Simulation summary

Pt (space group Fm-3m), Ar migration by the interstitial mechanism, at rest Ar takes a site of Pt and pushes that atom out; RPBE on rescaled r2SCAN geometries (remark: not checked against measurements; run without spin, though r2SCAN would give the crystal moments; the small cell strains the interstitial, raising its energy; the small cell strains the saddle, raising its energy; the barrier differs much at the rougher settings that chose the path; reaching this path from the most stable site may cost more); 3D migration energy barrier Em without zero-point correction: 0.91 eV; Em for 3D diffusion (incl. r2SCAN ZPE): 0.90 eV
gas-phase ion-pair formation e⁻ + MoCl5(OSiMe3) → MoCl4(OSiMe3)⁺ + Cl⁻ + e⁻; PBE0-D3(BJ)//ωB97X-D3(BJ) (remark: not checked against measurements); reaction threshold energy from thermochemistry at 0 K: 6.23 eV
C_O + H near the interface of amorphous HfO2 on amorphous InGaZnO4, 1.0 Å into the a-InGaZnO4 from interface 2; HSE (remark: one site in one model; not checked against measurements); binding energy Eb referenced to an isolated H atom, positive for a bound state, with the defect charge unchanged at 0: 2.33 eV; binding energy Eb referenced to an isolated H atom, positive for a bound state, with the defect charge unchanged at -1: 3.64 eV
non-crystalline GeSe, reaction Ge-Ge + HF → Ge-F + H-Ge of one molecule with one Ge-Ge bond, at one 2.59 Å bond picked for a low transition state, with the attacked Ge bonded to 2 Se and 1 Ge, and the leaving Ge to 3 Se and 1 Ge at angles of 107°, 116° and 122° to the bond, with the molecule beside it, before it reacts; r2SCAN+rVV10 (remark: a learned potential made the glass); internuclear distance r(Ge–Ge), attacked atom to leaving atom: 2.62 angstrom; interatomic distance from the attacked Ge center to the F of the reacting molecule: 2.72 angstrom; separation between the incoming molecule's F and the transferred H: 0.97 angstrom; r(leaving Ge···transferred H): 4.11 angstrom
rearranged form of bare β-Si3N4(0001), one impact of a neutral 35 eV Ar atom, incident along the normal, aimed at a point 0.1 Å from the highest Si atom, on a line that passes 0.10 Å from Si 0.6 Å below the top and 1.66 Å from N at the top, slab at 0 K; r2SCAN molecular dynamics (remark: not checked against measurements; one trajectory, not a mean); exit energy of the reflected Ar: 2.16 eV; Ar energy retention on reflection: 6.2 %; exit angle of the scattered Ar from the surface normal: 18 deg; scattering angle of reflected Ar relative to the incident direction: 162 deg
Mg at the (20-21)[1-210] symmetric tilt grain boundary in hcp Ru, substituting for Ru, 4.18 solute atoms per nm²; LAK + Landauer transport (remark: the same calculation in r2SCAN missed its lab check on pure metals' clean boundaries; may not be converged); solute-induced increase in specific grain boundary resistance: 0.338 fΩ m²; resistance–area product (RA): 0.804 fΩ m²; average reflection probability R: 54.7 %; Landauer conductance per unit area: 0.6809 ×10¹⁵ S/m²
amorphous HfO2 on amorphous In3GaZn2O8, Hf atom (bonded to 6 O at 1.95 to 2.42 Å; 2.2 Å from the defect's centre; 5.0 Å into the amorphous HfO2 from the other interface) at an O vacancy (charge +2; 5.5 Å into the amorphous HfO2 from the interface) in a stack; PBEsol ΔSCF on HSE06 geometries (remark: atoms' shifts narrowly missed their lab check; one small model of the interface; includes a wider rearrangement of the stack; atoms move off their sites; the frozen core made Hf's shifts 21% too large in test molecules); change in the same atom's Hf 4f binding energy on introducing the defect: 0.57 eV; initial-state component of the Hf 4f CLS vs. the same atom in the defect-free cell: 0.56 eV; screening part of the defect-induced Hf 4f core-level shift (same atom, with vs. without the defect): 0.01 eV
aqueous [Ru(C2H4NO2)(OH)(H2O)3], octahedral, singlet, ligand bound by 1 amine N and 1 carboxyl O; ligand, in any protonation state: glycinate; ωB97M-V/SMD//B3LYP-D4 with no outer waters; Ru IAO atomic charge: 0.83 e; IAO charge on the glycinate ligand: -0.53 e; IAO charge per coordinated H2O (avg.): 0.13 e; hydroxide ligand IAO charge: -0.69 e; intrinsic atomic orbital (IAO) charge of the most positive hydrogen: 0.430 e